Calculated properties

According to SevenNet-0 (machine-learned potential), Cl substituting for S in LaCuOS [P4/nmm] (1 in 8) has a substitutional energy of -0.36 eV.